Relaxed structures from a DFT study of these cases:
- an O vacancy with added 2 F near the interface of Si4O5N2 on Si(001)
- an O vacancy near the interface of Si4O5N2 on Si(001)

They can include metastable forms and reference structures, such as a clean host or a free molecule. Learned potentials proposed many of the starting structures, and made any amorphous part.

A periodic cell (F2H6N22O53Si154), relaxed in r2SCAN:
237
Lattice="11.5491 0 0 0 11.5491 0 -0.5436 -0.5228 28.8671" pbc="T T T"
O 10.966 7.463 0.224
O 0.428 11.412 0.324
O 3.336 11.387 0.329
Si 10.335 11.485 0.527
Si 2.224 3.658 0.639
O 5.195 6.112 0.605
Si 4.616 7.625 0.642
Si 4.979 11.34 0.634
Si 9.356 3.974 0.665
Si 5.258 3.39 0.882
Si 9.508 7.555 1.045
Si 2.315 7.665 1.018
Si 1.881 11.419 1.133
Si 9.59 1.866 1.823
O 5.616 8.165 1.811
Si 1.804 5.604 2.022
Si 9.568 9.67 2.005
Si 5.513 1.535 2.149
Si 5.502 5.344 2.068
Si 1.855 1.908 2.213
Si 9.381 5.634 2.299
Si 5.564 9.743 2.295
Si 1.842 9.487 2.387
Si 7.609 1.78 3.276
Si 11.38 1.91 3.417
Si 7.63 9.721 3.42
Si 3.656 5.622 3.511
Si 11.426 5.624 3.451
Si 7.395 5.69 3.469
Si 11.365 9.507 3.53
Si 3.707 1.783 3.626
Si 3.713 9.612 3.742
Si 7.507 3.703 4.747
Si 7.502 7.681 4.743
Si 11.381 -0.054 4.791
Si 7.595 -0.004 4.84
Si 11.37 7.551 4.833
Si 3.708 3.736 4.916
Si 11.392 3.75 4.864
Si 3.706 7.562 4.885
Si 3.65 -0.052 5.045
Si 5.66 -0.089 6.225
Si 9.492 -0.076 6.201
Si 1.755 3.711 6.24
Si 5.649 3.701 6.221
Si 9.426 3.73 6.17
Si 1.745 7.566 6.199
Si 5.64 7.591 6.204
Si 9.418 7.567 6.153
Si 1.68 -0.088 6.256
Si 9.422 5.652 7.547
Si 1.711 9.5 7.542
Si 9.448 9.505 7.521
Si 1.726 1.8 7.611
Si 5.624 1.789 7.597
Si 9.459 1.815 7.576
Si 5.649 5.649 7.558
Si 1.747 5.651 7.58
Si 5.612 9.512 7.56
Si 3.675 1.748 8.917
Si 7.536 1.76 8.943
Si 3.695 5.637 8.915
Si 11.356 5.636 8.929
Si 3.645 9.499 8.875
Si 7.535 9.494 8.913
Si 11.359 9.489 8.909
Si 11.367 1.781 8.96
Si 7.533 5.633 8.952
Si 3.672 3.669 10.242
Si -0.179 -0.166 10.315
Si 3.648 -0.176 10.284
Si 7.516 -0.164 10.322
Si -0.178 3.693 10.292
Si 7.514 3.676 10.272
Si -0.178 7.585 10.276
Si 3.651 7.593 10.254
Si 7.523 7.58 10.282
Si 1.769 3.631 11.624
Si 9.43 3.62 11.609
Si 5.576 3.654 11.606
Si 5.57 7.636 11.609
Si 9.455 7.586 11.628
Si 1.755 -0.203 11.689
Si 5.551 -0.19 11.657
Si 9.448 -0.181 11.68
Si 1.74 7.537 11.659
Si 9.466 5.584 12.833
Si 5.502 5.651 12.822
Si 1.741 1.722 13.045
Si 5.533 1.729 12.995
Si 9.433 1.731 13.045
Si 1.747 5.549 12.95
Si 1.784 9.429 13.092
Si 5.596 9.491 13.112
Si 9.433 9.465 13.078
Si 7.478 5.708 14.002
Si -0.22 5.372 14.227
Si 7.45 1.681 14.34
Si 3.676 5.617 14.307
Si -0.185 1.651 14.418
Si 3.657 1.76 14.435
Si -0.177 9.363 14.413
Si 3.696 9.411 14.537
Si 7.535 9.577 14.514
Si 7.309 3.798 15.26
Si -0.164 7.281 15.518
Si 7.457 7.466 15.544
Si 3.589 3.745 15.747
Si -0.195 -0.279 15.808
Si 3.714 -0.151 15.828
Si -0.274 3.537 15.816
Si 3.7 7.411 15.873
Si 7.579 -0.034 16.021
Si 9.046 3.725 16.723
Si 9.399 6.901 16.668
Si 5.61 4.367 16.782
Si 5.739 6.712 16.945
Si 1.648 6.795 16.921
Si 1.73 0.108 17.049
H 1.712 1.605 17.073
Si 1.678 4.287 17.076
Si 5.558 -0.087 17.326
Si 9.621 -0.055 17.42
N 9.254 5.278 17.407
O 8.274 2.616 17.738
O 1.364 7.758 18.229
O 5.35 10.065 18.226
O 6.051 3.882 18.325
N 9.597 7.522 18.259
O 9.277 10.156 18.271
N 5.627 1.279 18.465
O 6.234 6.829 18.512
O 10.203 0.977 18.593
Si 6.89 2.521 18.61
O 1.94 3.609 18.56
Si 9.642 5.943 18.921
Si 9.186 8.841 19.186
Si 1.831 -0.142 19.39
O 11.092 5.458 19.472
O 3.441 8.589 19.554
Si 4.423 9.887 19.574
N 3.541 -0.17 19.664
Si 1.841 8.274 19.677
Si 4.521 1.259 19.836
Si 7.078 6.975 19.892
N 7.662 8.614 19.918
N 1.024 1.376 19.977
N 1.186 9.873 20.045
Si 10.858 1.158 20.089
O 7.426 2.291 20.111
Si 1.88 2.949 20.05
N 8.475 5.89 20.156
O 10.25 8.821 20.409
N 3.451 2.46 20.604
O 1.404 7.012 20.674
O 7.554 -0.328 20.773
Si 0.434 5.66 20.825
O 10.615 -0.21 20.932
O 5.387 9.694 20.858
O 10.173 2.334 20.969
O 1.262 4.216 20.966
H 6.108 6.749 20.964
Si 7.003 9.716 21.033
Si -0.249 9.889 20.969
Si 7.074 1.162 21.244
N 5.391 1.157 21.367
Si 9.049 5.623 21.765
Si 3.925 1.626 22.132
N 10.783 5.899 22.071
H 3.014 0.491 22.259
Si 9.312 2.597 22.336
O 8.739 4.106 22.255
F 0.034 9.351 22.414
O 8.019 1.612 22.483
O 7.401 9.255 22.546
O 8.112 6.659 22.593
F 0.83 0.023 23.031
Si 7.285 7.837 23.321
O 5.691 7.487 23.378
O 10.254 2.355 23.632
O 4.037 2.196 23.661
H 1.287 4.688 23.847
Si 11.023 6.186 23.77
O 10.91 7.736 24.259
O 3.3 8.207 24.307
H 7.176 4.44 24.433
N 0.923 5.478 24.362
O 9.684 5.571 24.472
Si 1.144 -0.236 24.566
O 2.695 0.132 24.728
Si 4.764 7.607 24.697
N 7.892 7.839 24.925
Si 3.76 1.301 25.026
N 0.938 9.69 25.064
Si 10.478 1.845 25.153
N 7.19 5.055 25.234
O 0.194 0.841 25.299
O 4.675 6.136 25.413
Si 8.469 6.187 25.352
Si 10.99 8.907 25.377
O 9.852 10.059 25.397
O 5.112 0.568 25.496
Si 2.256 8.675 25.476
O 9.186 1.048 25.7
N 5.431 8.727 25.82
Si 1.413 5.711 26.006
Si 7.111 8.932 26.038
N 7.325 10.652 26.049
O 10.739 3.127 26.081
O 1.802 7.27 26.139
O 3.129 2.23 26.172
Si 5.817 5.27 26.218
Si 8.949 -0.446 26.271
O 2.587 4.727 26.533
O 3.014 9.512 26.621
Si 6.038 0.05 26.732
O 10.95 8.183 26.832
N 5.199 3.811 26.879
N 8.971 6.326 26.968
Si 3.494 3.507 27.108
N 0.081 5.476 27.073
Si 4.496 9.212 27.164
Si -0.378 3.861 27.443
O 6.604 1.388 27.459
O 6.373 6.172 27.458
Si 10.543 6.742 27.478
O 7.509 8.508 27.563
O 9.277 -0.504 27.858
N 5.142 10.642 27.892
Si 6.177 2.875 28.004
Si 7.707 6.933 27.973
O 0.807 2.995 28.124
O 4.381 7.989 28.204
O 7.558 3.572 28.483
H 1.279 7.402 28.523
O 10.051 3.866 28.583
N 3.254 3.113 28.791

A periodic cell (F2H6N22O53Si154), relaxed in r2SCAN:
237
Lattice="11.5491 0 0 0 11.5491 0 -0.5436 -0.5228 28.8671" pbc="T T T"
O 10.974 7.364 0.192
O 3.356 11.348 0.346
O 0.421 11.361 0.375
Si 10.333 11.456 0.542
Si 9.369 3.911 0.612
O 5.213 6.082 0.61
Si 4.997 11.307 0.642
Si 2.235 3.628 0.676
Si 4.631 7.593 0.655
Si 5.252 3.349 0.887
Si 9.527 7.507 1.028
Si 2.326 7.635 1.014
Si 1.895 11.389 1.138
Si 9.594 1.836 1.83
O 5.603 8.125 1.85
Si 1.829 5.583 2.039
Si 9.583 9.625 1.994
Si 5.523 5.306 2.067
Si 5.52 1.502 2.161
Si 1.871 1.873 2.231
Si 9.431 5.578 2.26
Si 5.579 9.713 2.305
Si 1.861 9.457 2.39
Si 7.618 1.756 3.282
Si 11.389 1.889 3.42
Si 7.437 5.647 3.441
Si 7.65 9.684 3.417
Si 3.684 5.601 3.519
Si 11.448 5.603 3.454
Si 11.379 9.484 3.526
Si 3.72 1.758 3.642
Si 3.726 9.594 3.751
Si 7.521 3.68 4.747
Si 7.524 7.643 4.728
Si 11.388 -0.074 4.791
Si 7.607 -0.034 4.836
Si 11.382 7.534 4.833
Si 3.72 3.718 4.923
Si 11.404 3.73 4.867
Si 3.723 7.544 4.89
Si 3.659 -0.074 5.058
Si 5.674 -0.107 6.227
Si 9.5 -0.091 6.202
Si 1.765 3.7 6.244
Si 5.662 3.689 6.223
Si 9.436 3.717 6.171
Si 1.757 7.554 6.2
Si 5.661 7.571 6.198
Si 9.429 7.552 6.153
Si 1.685 -0.1 6.261
Si 9.429 5.641 7.548
Si 1.717 9.489 7.544
Si 9.454 9.493 7.52
Si 1.732 1.792 7.615
Si 5.634 1.778 7.596
Si 9.466 1.805 7.576
Si 1.753 5.642 7.583
Si 5.658 5.638 7.56
Si 5.625 9.495 7.557
Si 3.683 1.748 8.917
Si 7.542 1.758 8.944
Si 3.703 5.634 8.917
Si 11.361 5.633 8.931
Si 3.653 9.495 8.873
Si 7.542 9.491 8.914
Si 11.363 9.486 8.91
Si 11.371 1.779 8.962
Si 7.539 5.63 8.954
Si 3.677 3.67 10.247
Si -0.179 -0.165 10.314
Si 3.652 -0.175 10.281
Si 7.518 -0.163 10.321
Si -0.178 3.692 10.294
Si 7.516 3.676 10.274
Si -0.179 7.584 10.276
Si 3.654 7.593 10.254
Si 7.526 7.58 10.283
Si 1.768 3.639 11.626
Si 9.429 3.628 11.612
Si 5.581 3.665 11.613
Si 5.573 7.645 11.609
Si 9.454 7.593 11.63
Si 1.756 -0.192 11.685
Si 5.553 -0.179 11.657
Si 9.448 -0.171 11.681
Si 1.74 7.544 11.655
Si 9.463 5.594 12.835
Si 5.506 5.667 12.829
Si 1.733 1.734 13.047
Si 5.534 1.739 13
Si 9.427 1.741 13.049
Si 1.741 5.561 12.95
Si 1.783 9.441 13.083
Si 5.593 9.505 13.11
Si 9.429 9.477 13.076
Si 7.481 5.731 14.015
Si -0.228 5.391 14.232
Si 3.67 5.64 14.302
Si -0.196 1.673 14.424
Si 7.447 1.697 14.353
Si 3.651 1.779 14.432
Si -0.177 9.383 14.402
Si 3.689 9.43 14.53
Si 7.529 9.597 14.513
Si 7.296 3.819 15.267
Si -0.165 7.309 15.511
Si 7.462 7.498 15.554
Si 3.575 3.769 15.737
Si -0.21 -0.265 15.801
Si 3.701 -0.132 15.821
Si -0.291 3.562 15.826
Si 3.692 7.436 15.868
Si 7.568 -0.024 16.035
Si 9.026 3.772 16.736
Si 9.41 6.969 16.69
Si 5.587 4.398 16.777
Si 5.73 6.744 16.938
Si 1.64 6.827 16.919
Si 1.714 0.138 17.034
H 1.7 1.636 17.049
Si 1.669 4.319 17.068
Si 5.536 -0.068 17.326
Si 9.618 -0.043 17.425
N 9.241 5.337 17.399
O 8.248 2.677 17.763
O 1.337 7.793 18.221
O 5.317 10.087 18.229
O 6.006 3.914 18.326
N 9.641 7.574 18.296
O 9.328 10.198 18.344
O 10.194 1.047 18.544
N 5.596 1.304 18.459
O 6.217 6.873 18.505
Si 6.85 2.556 18.61
O 1.948 3.647 18.552
Si 9.641 5.977 18.917
Si 9.214 8.876 19.251
Si 1.797 -0.102 19.372
O 11.085 5.46 19.454
O 3.392 8.624 19.562
Si 4.388 9.909 19.575
N 3.506 -0.146 19.659
Si 1.79 8.317 19.674
Si 4.489 1.278 19.831
Si 7.066 7.008 19.883
N 7.664 8.64 19.93
Si 10.824 1.245 20.047
N 0.997 1.43 19.96
Si 1.873 2.986 20.039
N 1.135 9.922 20.033
O 7.356 2.316 20.119
N 8.46 5.924 20.132
O 10.232 8.886 20.534
N 3.431 2.481 20.604
O 1.353 7.055 20.672
O 7.517 -0.31 20.768
Si 0.415 5.678 20.811
O 5.36 9.697 20.849
O 10.576 -0.106 20.905
O 10.111 2.42 20.91
O 1.262 4.25 20.958
H 6.099 6.775 20.955
Si 6.974 9.733 21.037
Si -0.268 10.006 21.006
Si 7.016 1.171 21.241
N 5.335 1.135 21.372
Si 9.02 5.653 21.738
N 10.755 5.885 22.047
Si 3.868 1.619 22.128
O 8.63 4.154 22.211
H 2.883 0.535 22.253
Si 9.229 2.658 22.274
O 7.97 1.638 22.462
F 0.098 9.759 22.512
O 8.117 6.706 22.57
O 7.361 9.281 22.558
Si 7.28 7.855 23.324
O 5.695 7.469 23.386
O 10.153 2.48 23.577
O 4.024 2.147 23.668
Si 11.016 6.182 23.738
H 1.22 4.635 23.816
O 10.941 7.756 24.155
N 0.912 5.456 24.321
O 3.299 8.153 24.329
H 7.123 4.462 24.372
O 9.684 5.583 24.464
O 0.127 0.682 24.621
O 2.67 0.091 24.726
Si 4.772 7.576 24.708
N 7.905 7.827 24.921
Si 3.768 1.24 25.025
Si 10.525 1.765 24.971
N 7.17 5.033 25.205
N 0.956 9.607 25.169
Si 1.221 -0.265 25.339
Si 8.449 6.162 25.339
O 4.665 6.104 25.417
Si 10.995 8.842 25.363
O 9.871 10.001 25.443
O 5.129 0.509 25.476
Si 2.264 8.575 25.518
O 9.28 1.001 25.667
N 5.45 8.699 25.826
O 11.03 2.914 25.979
Si 1.396 5.622 25.977
Si 7.132 8.912 26.044
N 7.353 10.632 26.057
O 3.16 2.148 26.2
Si 5.808 5.236 26.214
O 1.822 7.164 26.166
Si 8.98 -0.468 26.276
O 2.563 4.625 26.488
O 3.032 9.429 26.65
Si 6.055 0.024 26.728
O 10.929 8.035 26.769
F 1.147 0.136 26.872
N 5.19 3.778 26.877
N 0.054 5.351 27.027
N 8.938 6.245 26.961
Si 3.492 3.451 27.111
Si 4.527 9.176 27.18
O 6.616 1.373 27.439
Si -0.344 3.712 27.369
Si 10.523 6.616 27.448
O 6.36 6.141 27.45
O 7.527 8.469 27.564
O 9.291 -0.496 27.868
N 5.157 10.62 27.894
Si 6.157 2.842 28.007
Si 7.7 6.886 27.97
O 0.801 2.935 28.191
O 4.437 7.965 28.234
O 9.957 3.657 28.362
O 7.493 3.571 28.546
H 1.269 7.354 28.523
N 3.251 3.091 28.801

A periodic cell (F2H6N22O53Si154), relaxed in r2SCAN:
237
Lattice="11.5491 0 0 0 11.5491 0 -0.5436 -0.5228 28.8671" pbc="T T T"
O 10.966 7.463 0.223
O 0.428 11.412 0.324
O 3.336 11.387 0.329
Si 10.335 11.485 0.527
Si 2.224 3.658 0.639
O 5.195 6.112 0.605
Si 4.616 7.625 0.642
Si 4.979 11.34 0.634
Si 9.356 3.974 0.665
Si 5.258 3.39 0.882
Si 9.508 7.555 1.045
Si 2.315 7.665 1.018
Si 1.881 11.419 1.133
Si 9.59 1.866 1.823
O 5.616 8.165 1.811
Si 1.804 5.604 2.023
Si 9.568 9.67 2.005
Si 5.513 1.535 2.149
Si 5.502 5.344 2.068
Si 1.855 1.908 2.213
Si 9.381 5.635 2.299
Si 5.564 9.743 2.295
Si 1.842 9.487 2.387
Si 7.609 1.78 3.276
Si 11.38 1.91 3.417
Si 7.63 9.721 3.42
Si 3.656 5.622 3.511
Si 11.426 5.624 3.451
Si 7.395 5.691 3.469
Si 11.365 9.507 3.531
Si 3.707 1.783 3.626
Si 3.712 9.612 3.742
Si 7.507 3.703 4.747
Si 7.502 7.681 4.743
Si 11.381 -0.053 4.791
Si 7.595 -0.004 4.84
Si 11.37 7.551 4.833
Si 3.709 3.736 4.916
Si 11.392 3.75 4.864
Si 3.706 7.562 4.885
Si 3.65 -0.052 5.045
Si 5.66 -0.089 6.225
Si 9.492 -0.076 6.201
Si 1.755 3.711 6.24
Si 5.649 3.701 6.221
Si 9.426 3.73 6.17
Si 1.745 7.566 6.199
Si 5.64 7.591 6.204
Si 9.418 7.567 6.153
Si 1.68 -0.088 6.256
Si 9.422 5.652 7.547
Si 1.711 9.5 7.542
Si 9.448 9.505 7.521
Si 1.726 1.8 7.611
Si 5.624 1.789 7.598
Si 9.459 1.815 7.576
Si 5.649 5.649 7.558
Si 1.747 5.651 7.58
Si 5.612 9.512 7.56
Si 3.675 1.748 8.917
Si 7.536 1.76 8.943
Si 3.695 5.637 8.915
Si 11.356 5.636 8.929
Si 3.645 9.499 8.875
Si 7.535 9.494 8.913
Si 11.359 9.489 8.909
Si 11.367 1.781 8.96
Si 7.533 5.633 8.952
Si 3.672 3.669 10.242
Si -0.179 -0.166 10.315
Si 3.648 -0.176 10.284
Si 7.516 -0.164 10.322
Si -0.178 3.693 10.292
Si 7.514 3.676 10.272
Si -0.178 7.585 10.276
Si 3.651 7.593 10.255
Si 7.523 7.58 10.282
Si 1.769 3.631 11.624
Si 9.43 3.62 11.609
Si 5.576 3.654 11.606
Si 5.57 7.636 11.609
Si 9.455 7.586 11.628
Si 1.755 -0.203 11.689
Si 5.551 -0.19 11.657
Si 9.448 -0.181 11.68
Si 1.74 7.537 11.659
Si 9.466 5.584 12.833
Si 5.502 5.651 12.822
Si 1.741 1.722 13.045
Si 5.533 1.729 12.995
Si 9.433 1.731 13.045
Si 1.747 5.549 12.95
Si 1.784 9.429 13.092
Si 5.596 9.492 13.112
Si 9.433 9.465 13.078
Si 7.478 5.708 14.002
Si -0.22 5.372 14.227
Si 7.45 1.681 14.34
Si 3.676 5.617 14.307
Si -0.185 1.651 14.418
Si 3.657 1.76 14.435
Si -0.177 9.363 14.413
Si 3.696 9.411 14.537
Si 7.535 9.577 14.514
Si 7.309 3.798 15.26
Si -0.164 7.281 15.518
Si 7.457 7.466 15.544
Si 3.589 3.745 15.747
Si -0.195 -0.279 15.808
Si 3.714 -0.15 15.828
Si -0.274 3.537 15.816
Si 3.7 7.411 15.873
Si 7.579 -0.034 16.021
Si 9.046 3.725 16.723
Si 9.399 6.901 16.668
Si 5.61 4.367 16.782
Si 5.739 6.712 16.945
Si 1.648 6.795 16.921
Si 1.73 0.108 17.049
H 1.712 1.606 17.073
Si 1.678 4.287 17.076
Si 5.558 -0.087 17.326
Si 9.621 -0.055 17.42
N 9.254 5.279 17.407
O 8.274 2.616 17.738
O 1.364 7.758 18.229
O 5.35 10.065 18.226
O 6.051 3.882 18.325
N 9.597 7.522 18.259
O 9.277 10.156 18.271
N 5.627 1.279 18.465
O 6.234 6.829 18.512
O 10.203 0.977 18.593
Si 6.89 2.521 18.61
O 1.94 3.609 18.561
Si 9.642 5.943 18.921
Si 9.186 8.841 19.186
Si 1.831 -0.142 19.39
O 11.092 5.458 19.472
O 3.441 8.59 19.554
Si 4.423 9.886 19.574
N 3.541 -0.17 19.664
Si 1.841 8.274 19.677
Si 4.521 1.259 19.836
Si 7.078 6.975 19.892
N 7.662 8.614 19.918
N 1.024 1.376 19.977
N 1.186 9.873 20.045
Si 10.858 1.158 20.09
O 7.426 2.291 20.111
Si 1.88 2.949 20.051
N 8.475 5.89 20.156
O 10.25 8.821 20.409
N 3.451 2.46 20.604
O 1.404 7.012 20.673
O 7.554 -0.328 20.773
Si 0.434 5.66 20.825
O 10.615 -0.21 20.932
O 5.387 9.694 20.857
O 10.173 2.334 20.969
O 1.262 4.216 20.966
H 6.108 6.749 20.964
Si 7.003 9.716 21.033
Si -0.249 9.889 20.969
Si 7.074 1.162 21.244
N 5.391 1.157 21.367
Si 9.049 5.623 21.765
Si 3.925 1.626 22.132
N 10.783 5.899 22.071
H 3.014 0.491 22.259
Si 9.312 2.597 22.336
O 8.739 4.106 22.255
F 0.034 9.351 22.414
O 8.019 1.612 22.483
O 7.401 9.255 22.545
O 8.112 6.659 22.593
F 0.83 0.023 23.031
Si 7.285 7.837 23.321
O 5.691 7.487 23.378
O 10.254 2.355 23.632
O 4.037 2.196 23.661
H 1.288 4.688 23.847
Si 11.023 6.186 23.77
O 10.91 7.736 24.259
O 3.3 8.207 24.307
H 7.176 4.44 24.433
N 0.923 5.478 24.362
O 9.684 5.571 24.472
Si 1.144 -0.236 24.566
O 2.695 0.132 24.728
Si 4.764 7.607 24.697
N 7.892 7.839 24.925
Si 3.76 1.301 25.026
N 0.938 9.69 25.064
Si 10.478 1.845 25.153
N 7.19 5.055 25.234
O 0.194 0.841 25.299
O 4.675 6.136 25.413
Si 8.468 6.187 25.352
Si 10.99 8.907 25.377
O 9.852 10.059 25.397
O 5.112 0.568 25.496
Si 2.255 8.675 25.476
O 9.186 1.048 25.7
N 5.43 8.727 25.82
Si 1.413 5.711 26.006
Si 7.111 8.932 26.038
N 7.325 10.652 26.049
O 10.739 3.127 26.081
O 1.802 7.27 26.139
O 3.129 2.23 26.172
Si 5.817 5.27 26.218
Si 8.949 -0.446 26.271
O 2.587 4.726 26.533
O 3.013 9.511 26.621
Si 6.038 0.05 26.732
O 10.95 8.183 26.832
N 5.199 3.811 26.879
N 8.971 6.326 26.968
Si 3.494 3.507 27.108
N 0.08 5.476 27.073
Si 4.496 9.212 27.164
Si -0.378 3.861 27.443
O 6.604 1.388 27.459
O 6.373 6.172 27.458
Si 10.543 6.742 27.478
O 7.509 8.508 27.563
O 9.277 -0.504 27.858
N 5.142 10.642 27.892
Si 6.177 2.875 28.004
Si 7.707 6.933 27.973
O 0.807 2.995 28.124
O 4.381 7.989 28.204
O 7.558 3.573 28.483
H 1.279 7.402 28.523
O 10.051 3.866 28.583
N 3.254 3.113 28.791

A periodic cell (F2H6N22O53Si154), relaxed in r2SCAN:
237
Lattice="11.5491 0 0 0 11.5491 0 -0.5436 -0.5228 28.8671" pbc="T T T"
O 10.965 7.366 0.196
O 3.349 11.35 0.35
O 0.413 11.363 0.379
Si 10.326 11.457 0.546
Si 9.361 3.912 0.616
O 5.209 6.082 0.614
Si 4.99 11.307 0.646
Si 2.228 3.629 0.68
Si 4.625 7.593 0.659
Si 5.244 3.35 0.89
Si 9.517 7.508 1.032
Si 2.321 7.635 1.018
Si 1.888 11.389 1.142
Si 9.587 1.837 1.834
O 5.598 8.126 1.853
Si 1.822 5.583 2.043
Si 9.576 9.626 1.998
Si 5.517 5.307 2.071
Si 5.513 1.502 2.165
Si 1.864 1.873 2.234
Si 9.425 5.578 2.264
Si 5.572 9.713 2.309
Si 1.855 9.457 2.393
Si 7.611 1.756 3.286
Si 11.382 1.889 3.424
Si 7.43 5.648 3.446
Si 7.643 9.685 3.421
Si 3.677 5.602 3.523
Si 11.441 5.604 3.459
Si 11.372 9.485 3.53
Si 3.713 1.758 3.646
Si 3.719 9.594 3.755
Si 7.518 7.643 4.733
Si 11.382 -0.074 4.794
Si 7.6 -0.033 4.84
Si 7.514 3.681 4.751
Si 11.375 7.534 4.837
Si 3.714 3.719 4.926
Si 11.397 3.731 4.871
Si 3.716 7.544 4.894
Si 3.652 -0.073 5.062
Si 5.667 -0.106 6.231
Si 9.494 -0.09 6.206
Si 1.759 3.701 6.248
Si 5.655 3.69 6.226
Si 9.43 3.718 6.175
Si 1.751 7.555 6.204
Si 5.654 7.572 6.202
Si 9.423 7.553 6.157
Si 1.678 -0.099 6.264
Si 1.711 9.49 7.548
Si 9.448 9.494 7.524
Si 1.725 1.793 7.618
Si 5.628 1.779 7.6
Si 9.46 1.806 7.58
Si 1.747 5.643 7.587
Si 5.651 5.638 7.564
Si 9.423 5.642 7.552
Si 5.619 9.496 7.562
Si 3.677 1.749 8.921
Si 7.536 1.759 8.948
Si 3.696 5.636 8.921
Si 11.354 5.635 8.934
Si 3.647 9.496 8.877
Si 7.536 9.493 8.918
Si 11.357 9.488 8.914
Si 11.365 1.781 8.965
Si 7.533 5.631 8.958
Si -0.185 -0.163 10.318
Si 3.646 -0.173 10.285
Si 7.512 -0.161 10.325
Si -0.184 3.694 10.298
Si 3.67 3.671 10.251
Si 7.51 3.678 10.278
Si -0.185 7.586 10.28
Si 3.648 7.595 10.258
Si 7.52 7.582 10.287
Si 1.762 3.641 11.63
Si 9.423 3.63 11.616
Si 5.574 3.667 11.617
Si 5.566 7.647 11.613
Si 9.448 7.596 11.634
Si 1.75 -0.189 11.689
Si 5.547 -0.177 11.661
Si 9.442 -0.169 11.685
Si 1.734 7.547 11.659
Si 9.457 5.597 12.839
Si 5.5 5.67 12.833
Si 5.528 1.742 13.004
Si 1.735 5.564 12.954
Si 1.727 1.736 13.052
Si 9.421 1.744 13.053
Si 1.777 9.444 13.087
Si 5.587 9.508 13.114
Si 9.423 9.479 13.08
Si 7.476 5.735 14.018
Si -0.234 5.394 14.236
Si 3.664 5.643 14.306
Si -0.202 1.677 14.429
Si 7.442 1.701 14.357
Si 3.645 1.782 14.436
Si -0.183 9.386 14.406
Si 3.684 9.434 14.534
Si 7.523 9.602 14.516
Si 7.29 3.823 15.271
Si -0.172 7.313 15.515
Si 7.455 7.502 15.557
Si 3.569 3.773 15.742
Si -0.217 -0.262 15.805
Si 3.695 -0.127 15.826
Si -0.297 3.566 15.831
Si 3.685 7.439 15.871
Si 7.562 -0.019 16.039
Si 9.021 3.777 16.74
Si 9.403 6.974 16.694
Si 5.582 4.402 16.782
Si 5.723 6.749 16.941
Si 1.634 6.831 16.923
Si 1.707 0.143 17.038
H 1.69 1.641 17.054
Si 1.663 4.323 17.072
Si 5.529 -0.063 17.331
Si 9.611 -0.039 17.43
N 9.235 5.342 17.403
O 8.242 2.682 17.768
O 1.332 7.797 18.226
O 5.312 10.092 18.234
O 6.001 3.919 18.33
N 9.634 7.58 18.299
O 9.318 10.204 18.349
O 10.188 1.052 18.549
N 5.589 1.31 18.462
O 6.21 6.88 18.508
Si 6.845 2.561 18.614
O 1.942 3.653 18.556
Si 9.635 5.983 18.921
Si 9.206 8.881 19.256
Si 1.79 -0.097 19.376
O 11.079 5.466 19.457
O 3.385 8.63 19.567
Si 4.381 9.914 19.579
N 3.499 -0.141 19.662
Si 1.784 8.322 19.679
Si 4.482 1.283 19.835
Si 7.059 7.013 19.886
N 7.657 8.645 19.935
N 0.991 1.435 19.964
Si 1.866 2.992 20.043
N 1.128 9.927 20.037
Si 10.818 1.25 20.051
O 7.351 2.32 20.123
N 8.453 5.929 20.135
O 10.225 8.892 20.538
N 3.425 2.486 20.609
O 1.347 7.06 20.676
O 7.511 -0.306 20.773
Si 0.408 5.683 20.815
O 10.569 -0.101 20.911
O 10.105 2.425 20.914
O 5.353 9.702 20.853
O 1.255 4.256 20.962
H 6.091 6.776 20.957
Si 6.968 9.738 21.042
Si -0.275 10.011 21.011
Si 7.011 1.175 21.244
N 5.329 1.139 21.375
Si 9.012 5.658 21.741
Si 3.861 1.622 22.132
N 10.748 5.89 22.05
O 8.623 4.159 22.214
H 2.878 0.537 22.255
Si 9.222 2.663 22.279
O 7.964 1.643 22.466
F 0.091 9.763 22.516
O 8.111 6.712 22.573
O 7.354 9.286 22.563
Si 7.272 7.859 23.328
O 5.688 7.473 23.39
O 10.146 2.486 23.582
O 4.017 2.149 23.672
Si 11.008 6.186 23.742
H 1.21 4.636 23.822
O 10.933 7.759 24.16
N 0.904 5.459 24.325
O 3.291 8.157 24.334
H 7.117 4.465 24.377
O 9.675 5.586 24.467
O 0.118 0.684 24.623
O 2.662 0.095 24.73
Si 4.764 7.58 24.712
N 7.898 7.831 24.925
Si 3.76 1.243 25.029
Si 10.518 1.768 24.974
N 7.162 5.036 25.209
N 0.948 9.61 25.174
Si 1.212 -0.262 25.342
Si 8.441 6.166 25.343
O 4.658 6.107 25.421
Si 10.987 8.845 25.368
O 9.864 10.004 25.447
O 5.121 0.51 25.481
Si 2.256 8.578 25.523
O 9.272 1.004 25.671
N 5.443 8.702 25.831
O 11.025 2.916 25.983
Si 1.388 5.625 25.981
Si 7.125 8.915 26.048
N 7.345 10.635 26.061
O 3.152 2.151 26.204
Si 5.801 5.239 26.218
O 1.813 7.167 26.169
Si 8.973 -0.465 26.28
O 2.555 4.628 26.492
Si 6.047 0.026 26.732
O 3.024 9.431 26.655
O 10.921 8.038 26.774
F 1.136 0.139 26.875
N 5.182 3.782 26.881
N 0.047 5.354 27.032
N 8.93 6.248 26.964
Si 3.484 3.453 27.115
Si 4.52 9.178 27.185
O 6.609 1.375 27.442
Si -0.351 3.715 27.373
O 6.353 6.144 27.454
Si 10.516 6.619 27.453
O 7.521 8.472 27.568
O 9.284 -0.493 27.872
N 5.151 10.622 27.898
Si 6.149 2.844 28.01
Si 7.693 6.889 27.974
O 0.794 2.938 28.195
O 4.43 7.966 28.238
O 9.949 3.658 28.365
H 1.266 7.355 28.526
O 7.485 3.573 28.55
N 3.244 3.093 28.805
